Q: What does HSE06 give for the (111) surface plane of K2Po (Fm-3m, no. 225) (t_film = 14.3 Å)?
A: The ⟨dNN⟩ is 3.610 Å, the film thickness measured between the outermost atomic centers is 11.93 Å and the minimum interatomic distance is 3.591 Å.

Task: estimate the HSE06 result for the (110) surface of RbKMnF6 (F-43m) (5.9 Å film).
Answer: ⟨dNN⟩ 2.020 Å, film thickness measured between the outermost atomic centers 5.127 Å and minimum interatomic distance 1.788 Å